Simulation summary

## otherwise clean AlAs(110) surface, reaction Cl* + H* → HCl(g) (recombinative desorption) at two top atoms that face each other across a trough (Al-Cl and As-H), 1.36 nm² supercell
rev-vdW-DF2//r²SCAN+rVV10 results
remark: r2SCAN+rVV10 missed its lab check on barriers; no saddle was found
energy barrier: 1.41 eV

## α-Al2O3 (R-3c), (Hf_Al + O_i) complex, defect charge -1, C1 point symmetry
HSE06 at r²SCAN's lattice results
average distance between the defect O and its 2 neighbouring Al atoms in a supercell of 80 lattice sites sampled at a single k-point: 1.896 Å

## hydroxylated (-111) surface of monoclinic ZrO2 with 4.5 bridging OH groups per nm², N atom (in C4H13N2Si; bonded to 2 C and Si) of the adsorbed product of the step O-H* + SiH(NMe2)3 → O-SiH(NMe2)2* + HNMe2, 0.75 nm⁻² coverage
PBEsol ΔSCF on r²SCAN+rVV10 geometries results
remark: its lab check passed, but had no case like this; the product may have lower forms
N 1s core ionization energy (relative to the vacuum level of the surface with no adsorbate, calibrated using one experimental peak): 403.69 eV

## otherwise H-terminated Si(110), band of the bend of SiH bonded to Ge and two Si (2 modes per cell) beside the reacting site before the step B2H6(g) → BH3* + BH3(g) (at two bonded surface atoms (bare Ge and bare Ge)), cell area 1.3 nm²
rev-vdW-DF2 results
remark: not checked against measurements
infrared band strength per cell for out-of-plane polarisation: 1.3 km/mol

## non-crystalline Ta3N5, reaction Ta-N + NH3 → Ta-NH2 + H-N of one molecule with one Ta-N bond, reaction at one typical 2.06 Å bond, where the attacked Ta has 5 N ligands and the departing N binds 4 Ta at 100°, 112° and 134° to that bond
rev-vdW-DF2 on r²SCAN+rVV10 geometries results
remark: barely checked against measurements; a learned potential made the glass; other bonds change too; probably about 0.2 eV too low, to judge by coupled cluster on molecules; the search is unsure in glasses with a metal; the attacked bond doesn't fully break
E_TS (vs. free gas + empty glass): 2.28 eV

## CH3CH(CH3)OH* on CH2CHCH2-precovered Ir(111), 2.9 CH2CHCH2 nm⁻², surface cell area 1.03 nm²
RPBE//rev-vdW-DF2 results
remark: the same calculation in rev-vdW-DF2 missed its lab check on clean surfaces; the layer rearranges into a higher form than its reference, and a lower one may exist
adsorption energy E_ads (negative = bound): 0.94 eV
adsorption energy penalty vs. the clean surface (positive = weaker binding): 0.91 eV

## Al0.67Sc0.33N:Zn,O (layered hexagonal, planarity enforced, Zn = 2.08% of cations, O = 2.08% of anions), 0 GPa, Al31Sc16ZnN47O quasirandom supercell, single configuration
HSE06 on r²SCAN+rVV10 geometries results
remark: not checked against measurements
total energy relative to the wurtzite structure: 72.9 meV per formula unit

## first transition state of silicon wet etching by HF2⁻, modelled as aqueous cleavage of the Si-Si bond of the cluster SiH(SiH3)2-SiH3, no further explicit waters, etchant at 1 mol/L, direct path with no adduct; at this point: Si-F forms and Si-Si breaks
ωB97M-V/SMD//B3LYP-D4 results
Wiberg bond index of the Si–Si bond to the leaving group: 0.51
central Si atomic charge (IAO): 0.53 e
IAO atomic charge on the departing Si atom: -0.06 e
forming-bond Si–F Wiberg index: 0.40

## P at the coherently matched interface of an h-BN bilayer with Cu(111), solute coverage 1 atom per 0.66 nm², 1:1 coincidence cell, 0° rotation, BN strained 0.7% and 0.7%
r²SCAN+rVV10 results
remark: not checked against measurements; an idealized interface, with no sites tried inside the BN; includes a transfer of charge that parted faces wouldn't have
solute segregation energy to the free BN fracture surface relative to a substitutional site in bulk Cu (negative if bound): 3.42 eV

## hydroxylated (001) surface of monoclinic HfO2 with 7.6 bridging OH groups per nm², C atom (bonded to H and 2 C) of intact adsorbed acetylacetone (enol), 0.95 nm⁻² coverage
HSE06 ΔSCF on r²SCAN+rVV10 geometries results
remark: not checked against measurements; at best metastable, as a reacted form is lower
chemical shift ΔE_b of the C 1s photoelectron line, taking C attached to H and 2 other C in gaseous acetylacetone as zero: -0.30 eV

## cubic Y2O3 (Ia-3), (Hf_Y + H_i) complex, charge -1, spin 1/2, on the Y site with 6 O at a mean 2.28 Å, about C1 symmetry, nucleus: Y with 6 O at 2.25 to 2.38 Å, 3.8 Å from the atom with the most spin
DD-PBE0 on HSE06 geometries results
remark: hardly checked against measurements for such a metal; the orbital term is left out, and may be large; the isotropic part lacks core polarization
A_iso(⁸⁹Y): -32.2 MHz
axial component b of the ⁸⁹Y hyperfine tensor (where A∥ = a + 2b): -3.43 MHz

## hydroxylated α-cristobalite SiO2(101) (single silanols, 4.9 OH/nm²), band of the bend of OH bonded to Hf and Si (one mode per cell) at the reacting site after the step O-HfCl3* + H2Se → O-HfCl2(SeH)* + HCl (earlier: HfCl4 binds at O-H and loses Cl as HCl), cell area 1.6 nm²
rev-vdW-DF2 results
remark: not checked against measurements; the product may have lower forms
infrared band strength per cell for out-of-plane polarisation: 87 km/mol

## HF-mediated Si–Ge bond scission in the SiGe model cluster Si(OH)2F-GeH3 in water, associative pathway, 3 additional explicit waters, etchant concentration 1 mol/L
ωB97M-V/SMD//B3LYP-D4 results
remark: this method missed its lab check
electronic energy of the post-reaction complex with respect to the separated reactants: -144.3 kJ/mol

## ZnInGaO4 (R3m), point defect Cr_Zn, modeled as ordered, net defect charge +2 e, 2S = 2, defects at 1 × 10²⁶ m⁻³, scattering by free carriers omitted
r²SCAN + T-matrix and Boltzmann transport results
remark: this method missed its lab check on dopants that give free carriers; the defect's scattering is probably a little low; leaves out scattering by the defect's spin or reorientation; the real, disordered material conducts heat much less well
mean phonon-defect scattering rate at 0.5 THz (force-constant perturbation only): 0.016 ns⁻¹
mean phonon-defect scattering rate at 1.5 THz (force-constant perturbation only): 3.3 ns⁻¹

## the reaction Al(N(CH3)2)2(acac)* → Al(N(CH3)2)2* + acac* on Al/Cu-terminated θ-CuAl2(101), acac: acetylacetonate
RPBE//rev-vdW-DF2 results
remark: this method puts whole depositions too far uphill
reaction energy relative to isolated adsorbed species, without coadsorbate interactions: 0.44 eV

## single Nb atom adsorbed on monolayer 1T-ZrS2
PBEsol results
remark: the same calculation in r2SCAN+rVV10 missed its lab check on barriers
E_a for hopping along the fast-diffusion direction: 1.361 eV

## amorphous In-Zn oxide (In:Zn = 1:3), O atom (bonded to 1 In and 3 Zn; 3.53 Å from the defect) at an O vacancy (charge +2; the missing O was bonded to 1 In and 3 Zn; nearest metals Zn at 2.3 Å, Zn at 2.3 Å, Zn at 2.5 Å, In at 2.5 Å and Zn at 3.1 Å)
HSE06 on r²SCAN geometries results
remark: such values missed their lab check; a learned potential made the glass; includes a lasting rearrangement of the glass
¹⁷O quadrupolar coupling constant C_Q: -3.05 MHz

## monoclinic Ga2O3, (Mg_Ga + Si_Ga) complex, lowest-energy configuration for each charge state
HSE06 results
remark: not checked against measurements
Ω_rel for q = +1 with E_F at the valence-band maximum: -0.6 Å3
V_rel (q = +1, E_F = CBM): 6.8 Å3

## amorphous InGaZnO_x (In/Ga/Zn molar ratio 1/2/1), O atom (bonded to 2 Ga and 1 Zn; 3.17 Å from the defect) at an O vacancy (charge 0; the missing O was bonded to 1 In and 2 Ga; nearest metals Ga at 1.6 Å, Ga at 1.6 Å, In at 2.9 Å, Ga at 3.1 Å and Zn at 3.1 Å)
LAK on r²SCAN geometries results
remark: such values missed their lab check; a learned potential made the glass
¹⁷O quadrupolar coupling constant C_Q: -4.62 MHz

## Pt5 cluster on Rh(111), adsorbed without reacting with the surface
r²SCAN+rVV10 results
remark: this method missed its lab check; a larger cell may hold a lower, longer shape; the program warned about an electronic state; the slab's magnetism may be an artefact
energy of the non-flat (heaped or upright) geometry referenced to the flat-lying geometry: 1.00 eV

## the gas-phase reaction Ca(OMe)2 → Ca(OMe) + OMe
a collision-limit estimate on r²SCAN-D4//PBE0-D3(BJ) results
remark: not checked against measurements
upper bound on log10(k∞/s⁻¹) at 200 °C: -24.7
upper bound on log10(k∞/s⁻¹) at 300 °C: -17.4
upper bound on log10(k∞/s⁻¹) at 400 °C: -12.2

## Ga-Zn-O in the amorphous phase (Ga:Zn at. ratio 1:5), O atom (bonded to 4 Zn; 2.61 Å from the defect) at an O vacancy holding one H (charge +1; as H on metal; the missing O was bonded to 4 Zn; nearest metals Zn at 1.6 Å, Zn at 2.0 Å, Zn at 2.1 Å, Zn at 2.9 Å and Zn at 3.5 Å)
HSE06 on r²SCAN geometries results
remark: such values missed their lab check; a learned potential made the glass
¹⁷O quadrupolar coupling constant C_Q: -1.61 MHz

## amorphous In-Ga-Zn oxide (In:Ga:Zn = 2:1:1), O atom (bonded to 1 In and 3 Zn; 3.09 Å from the defect) at an O vacancy (charge +2; the missing O was bonded to 2 In, 1 Ga and 1 Zn; nearest metals In at 2.1 Å, Ga at 2.4 Å, In at 2.7 Å, Zn at 2.7 Å and In at 3.5 Å)
HSE06 on r²SCAN geometries results
remark: such values missed their lab check; a learned potential made the glass; the sign means little, as η is near 1
¹⁷O quadrupolar coupling constant C_Q: 4.03 MHz

## SiH4 adsorbed on Si-terminated PtSi(011) (b < a < c) precovered with 5.7 F nm⁻², surface cell area 1.58 nm²
RPBE//rev-vdW-DF2 results
remark: the same calculation in rev-vdW-DF2 missed its lab check on clean surfaces; the surface itself rearranges; the layer rearranges into a lower form than its reference; it may split as it lands
adsorption energy E_ads (negative = bound): 0.21 eV
adsorption energy penalty vs. the clean surface (positive = weaker binding): 0.09 eV